RS-DDH gives monoclinic Sc3Al3N2O6 (C2/m) a theoretical widest DOS gap near the Fermi level E_F of 4.949 eV and a theoretical highest occupied to lowest unoccupied eigenvalue gap of 4.949 eV.
DSH predicts that orthorhombic CaMg3O4 (Pmmm) has a theoretical widest DOS gap near the Fermi level E_F of 7.489 eV and a theoretical highest occupied to lowest unoccupied eigenvalue gap of 7.489 eV.